When Rh4Zn3Si (space group R-3m, No. 166) is calculated with r2SCAN meta-GGA, the minimum Rh–Si interatomic distance is 2.45 angstrom and the minimum Rh–Zn interatomic distance is 2.51 angstrom.
We ran r²SCAN+rVV10 on C12H13NO4S (space group P-1, No. 2) and found that its average Bader volume per C atom is 9.7 Å^3, its average Bader volume per H atom is 5.7 Å^3, its average Bader volume per O atom is 16.4 Å^3, its average Bader volume per N atom is 13.5 Å^3 and its average Bader volume per S atom is 6.7 Å^3.
We ran r2SCAN meta-GGA on Ti4PdBi (space group C2/m, No. 12) and found that its Ti-site μ_spin magnitude (incl. SOC) is 0.12 μB and its total spin magnetization with SOC is 0.62 μB per formula unit.
When CsNa2Bi (space group Pmmn, No. 59) is calculated with r²SCAN+rVV10, the ⟨q_Bader⟩(Cs) is 0.63 e, the ⟨q_Bader⟩(Na) is 0.75 e and the ⟨q_Bader⟩(Bi) is -2.13 e.
When Li3Pt2Si (space group I4_1/amd, No. 141) is calculated with r2SCAN meta-GGA, the unscreened intraband plasma energy is 4.82 eV, the minimum unscreened plasma energy over polarizations is 3.73 eV, the lowest plasmon energy is 13.30 eV, the plasmonic FOM (−Re ε/Im ε) at 633 nm is 0.56, the absorptance averaged over the solar spectrum in the opaque limit is 35 % and the visible transmittance T_vis at a film thickness of 10 nm is 32 %.
We ran r2SCAN meta-GGA on ReGa5 (space group Cmce) and found that its Re 5d PDOS at EF (states/eV/Re atom) is 0.26, its Ga 4s PDOS at EF (states/eV/Ga atom) is 0.030 and its Ga 4p PDOS at EF (states/eV/Ga atom) is 0.17.
We ran r2SCAN meta-GGA on Li5AlS4 (space group P21/m) and found that its elastic shear modulus is 17.9 GPa, its E-modulus is 46.3 GPa, its Poisson ratio is 0.29, its crystallographic density Dx is 1.89 g/cm^3, its bulk modulus (K) is 36.3 GPa and its universal elastic anisotropy (AU) is 2.7.
We ran r2SCAN meta-GGA on SrMgZn11 (space group C2/m, No. 12) and found that its interband part of Im ε(ω) at a photon energy of 3 eV is 10 and its interband part of Im ε(ω) at a photon energy of 5 eV is 2.9.